Si(100)-(2×1), with one NH2 and one H on each dimer, and every NH2 on the same side of the row, band of the symmetric N-H stretch of NH2 bonded to Si (2 modes per cell) at the reacting site before the step N-H* + Hf(NEtMe)4 → N-Hf(NEtMe)3* + HNEtMe, 1.2 nm² cell | r2SCAN+rVV10 | bond length averaged over the stretching bonds 1.014 Å | Cartesian force constant of the bonded pair projected onto the bond axis 41.3 eV/Å²
SiO2(101) (α-cristobalite, 4.9 single silanols/nm²), band of the O-H stretch of hydrogen-bonded OH bonded to Si (one mode per cell) at the reacting site after the step O-SiMe3* + InMe3 → O-InMe2* + SiMe4 (earlier: SiMe3(NMe2) binds at O-H and loses NMe2 as HNMe2), 1.6 nm² surface cell | rev-vdW-DF2 (remark: the product may have lower forms) | bond length averaged over the stretching bonds 0.994 Å
a-InGaZnO4 with 6.9 surface OH sites per nm², band of the antisymmetric Si-C stretch of CH3 bonded to Si (mixed with the rock of CH3 bonded to Si; skeletal bend at Si bonded to two C, N and O; one mode per cell) at the reacting site before the step O-H* + O-SiMe2(NMe2)* → (O)2SiMe2* + HNMe2 (earlier: SiMe2(NMe2)2 binds at O-H and loses NMe2 as HNMe2), 1.2 nm² surface cell | r2SCAN+rVV10 (remark: one small patch, and a learned potential made the glass) | bond length averaged over the stretching bonds 1.856 Å | Cartesian force constant of the bonded pair projected onto the bond axis 15.3 eV/Å² | share of the assigned vibration in the band 49 %
β-Si3N4(0001) covered with NH2 (6.0 nm⁻²) and NH (6.0 nm⁻²), band of the C-C stretch of CH bonded to two C and Ru (mixed with the skeletal bend at CH bonded to two C and Ru; C-C stretch of CH2 bonded to two C; the lower in wavenumber of 2 such; one mode per cell) at the reacting site after the step Ru(chd)(CO)3 → Ru(chd)(CO)2* + CO (chd = 1,3-cyclohexadiene), 1.5 nm² surface cell | rev-vdW-DF2 (remark: the product may have lower forms) | bond length averaged over the stretching bonds 1.432 Å